DFT results

Zn3As2O6 [Pbam], neutral Zn vacancy, site 8i at 0.07 0.22 0.28, Zn-rich; r2SCAN meta-GGA; unrelaxed formation energy E$_{f}$: 6.65 eV; Δμ$_{tot}$: 2 μB
LaY$_{3}$S$_{6}$ [P2$_{1}$/m], neutral Y vacancy (V$_{\mathrm{Y}}$), 2e site (0.44, 0.25, 0.33), under Y-rich conditions; r2SCAN meta-GGA; unrelaxed formation energy E$_{f}$: 10.00 eV
V5Ge3 [I4/mcm], neutral V vacancy, site 16k at 0.08 0.23 0, V-rich; r2SCAN meta-GGA; unrelaxed formation energy E$_{f}$: 2.17 eV; Δμ$_{tot}$: 2.4 μB
zinc-blende InSb [F-43m], neutral In vacancy, In-rich; r2SCAN+rVV10; unrelaxed formation energy E$_{f}$: 3.08 eV
ZrCo$_{2}$Si$_{2}$ [I4/mmm], neutral Co vacancy (V$_{\mathrm{Co}}$), cobalt chemical potential at its upper limit; r2SCAN meta-GGA; unrelaxed formation energy E$_{f}$: 1.94 eV; Δμ$_{tot}$: 0.0 μB
A-site-ordered perovskite CaCu$_{3}$Ru$_{4}$O$_{12}$, neutral Cu vacancy (V$_{\mathrm{Cu}}$), copper chemical potential at its upper limit; r2SCAN meta-GGA; unrelaxed formation energy E$_{f}$: 1.88 eV; Δμ$_{tot}$: 3 μB
SbO(AsO$_{4}$) [P2$_{1}$2$_{1}$2$_{1}$], neutral Sb vacancy (V$_{\mathrm{Sb}}$), antimony chemical potential at its upper limit; r2SCAN meta-GGA; unrelaxed formation energy E$_{f}$: 14.52 eV; Δμ$_{tot}$: 1 μB
TiSn9O20 [C2/m], neutral O vacancy, site 4g at 0 0.3 0, O-rich; r2SCAN meta-GGA; unrelaxed formation energy E$_{f}$: 5.00 eV; Δμ$_{tot}$: 0.0 μB
AuBe5-type HfNi$_{5}$, neutral Ni vacancy (V$_{\mathrm{Ni}}$), 16e site (0.62, 0.62, 0.62), under Ni-rich conditions; r2SCAN meta-GGA; unrelaxed formation energy E$_{f}$: 1.70 eV; Δμ$_{tot}$: 0.0 μB
TlSe-type In$_{0.5}$Ga$_{0.5}$Te [I4/mcm], neutral Te vacancy (V$_{\mathrm{Te}}$), tellurium chemical potential at its upper limit; r2SCAN+rVV10 (remark: Another defect let the crystal relax to a form that is 18 meV per atom lower, so the crystal is unstable at 0 K, and these numbers are for the undistorted form); unrelaxed formation energy E$_{f}$: 2.75 eV
CaPtGa$_{2}$ [Cmcm], neutral Ca vacancy (V$_{\mathrm{Ca}}$), calcium chemical potential at its upper limit; r2SCAN meta-GGA; unrelaxed formation energy E$_{f}$: 3.04 eV; Δμ$_{tot}$: 0.0 μB
ZnAlON [Pmc2$_{1}$], neutral O vacancy (V$_{\mathrm{O}}$), oxygen chemical potential at its upper limit; r2SCAN meta-GGA; unrelaxed formation energy E$_{f}$: 6.31 eV; Δμ$_{tot}$: 0.0 μB
full-Heusler Co$_{2}$FeAl, neutral Fe vacancy (V$_{\mathrm{Fe}}$), iron chemical potential at its upper limit; r2SCAN meta-GGA (remark: ends as Co on Fe's site beside a vacancy of Co); unrelaxed formation energy E$_{f}$: 3.83 eV; Δμ$_{tot}$: -1.5 μB
Ag$_{4}$P$_{2}$S$_{7}$ [C2/c], neutral P vacancy (V$_{\mathrm{P}}$), phosphorus chemical potential at its upper limit; r2SCAN meta-GGA; unrelaxed formation energy E$_{f}$: 6.27 eV; Δμ$_{tot}$: 1 μB
ScGe$_{2}$ [Cmcm], neutral Ge vacancy (V$_{\mathrm{Ge}}$), Wyckoff position 4c at (0, 0.75, 0.25), Ge-rich limit; r2SCAN meta-GGA; unrelaxed formation energy E$_{f}$: 1.16 eV; Δμ$_{tot}$: 0.0 μB
Be$_{2}$PN$_{3}$ [Cmc2$_{1}$], neutral P vacancy (V$_{\mathrm{P}}$), phosphorus chemical potential at its upper limit; r2SCAN meta-GGA; unrelaxed formation energy E$_{f}$: 13.20 eV; Δμ$_{tot}$: 1 μB
SrSnO$_{3}$ [Imma], neutral O vacancy (V$_{\mathrm{O}}$), at (0.25, 0.04, 0.25), Wyckoff 8g, in the O-rich regime; r2SCAN meta-GGA (remark: Another defect let the crystal relax to a form that is 3 meV per atom lower, so the crystal is unstable at 0 K, and these numbers are for the undistorted form); unrelaxed formation energy E$_{f}$: 4.91 eV; Δμ$_{tot}$: 0.0 μB
Pt$_{5}$InP [P4/mmm], neutral P vacancy (V$_{\mathrm{P}}$), phosphorus chemical potential at its upper limit; r2SCAN meta-GGA; unrelaxed formation energy E$_{f}$: 3.30 eV; Δμ$_{tot}$: 0.0 μB
NbCrP [Pnma], neutral Cr vacancy (V$_{\mathrm{Cr}}$), chromium chemical potential at its upper limit; r2SCAN meta-GGA; unrelaxed formation energy E$_{f}$: 1.08 eV; Δμ$_{tot}$: -2.8 μB
SrCu$_{2}$O$_{4}$ [I4$_{1}$/a], neutral O vacancy (V$_{\mathrm{O}}$), oxygen chemical potential at its upper limit; r2SCAN meta-GGA; unrelaxed formation energy E$_{f}$: 2.61 eV; Δμ$_{tot}$: 2 μB
Sc$_{2}$GeN [R$\bar{3}$m], neutral Sc vacancy (V$_{\mathrm{Sc}}$), scandium chemical potential at its upper limit; r2SCAN meta-GGA; unrelaxed formation energy E$_{f}$: 4.37 eV; Δμ$_{tot}$: 0.0 μB
NaCl-type HoTe, neutral Te vacancy (V$_{\mathrm{Te}}$), tellurium chemical potential at its upper limit; r2SCAN+rVV10; unrelaxed formation energy E$_{f}$: 4.02 eV
La$_{6}$BO$_{6}$N$_{3}$ [Cmcm], neutral B vacancy (V$_{\mathrm{B}}$), boron chemical potential at its upper limit; r2SCAN meta-GGA (remark: ends as another defect, in which one N atom has moved into the empty site); unrelaxed formation energy E$_{f}$: 8.27 eV
GaVO$_{4}$ [C2/m], neutral O vacancy (Vac$_{\mathrm{O}}$), O-rich chemical potentials, position 4i, (x, y, z) = (0.14, 0, 1.0); r2SCAN meta-GGA; unrelaxed formation energy E$_{f}$: 4.90 eV; Δμ$_{tot}$: 2 μB